Computed values

Si0.62Mg0.17Y0.11B0.1O1.255N0.314 glass by r2SCAN+rVV10 (remark: a learned potential made the glass) => mean bond length 1.834 Å, formation energy -2.61 eV/atom
(SiO2)0.667(Na2O)0.173(B2O3)0.16 glass by r2SCAN+rVV10 (remark: a learned potential made the glass) => mean bond length 1.841 Å, formation energy -2.73 eV/atom
amorphous Si35Al26Mg23B16 oxynitride with 47% N by r2SCAN+rVV10 (remark: a learned potential made the glass) => mean bond length 1.809 Å, formation energy -2.07 eV/atom
amorphous Si33Al28Mg23B16 oxynitride with 47% N by r2SCAN+rVV10 (remark: a learned potential made the glass) => mean bond length 1.817 Å, formation energy -2.07 eV/atom